First-principles data

- W(110) (clean) vs. a-HfO2 (6.7 OH nm⁻²), initial uptake of tetrakis(dimethylamido)hafnium after the inhibitor 1,3-dimethylimidazol-2-ylidene (100 Pa; a layer with a one-molecule gap in each cell wherever it stays), precursor partial pressure 10 Pa: transition-state theory on r²SCAN+rVV10 (no better than guessing on published processes) (remark: this method missed its lab check on sticking probabilities; first steps on ideal surfaces, not a film's selectivity; one patch of a glass that a learned potential made; this approach missed its lab check on selectivity; uptake on W(110) is rough) log10[uptake rate on W(110) / uptake rate on HfO2] at 150 °C -5.4, log10[uptake rate on W(110) / uptake rate on HfO2] at 250 °C -6.4, log10[uptake rate on W(110) / uptake rate on HfO2] at 350 °C -7.0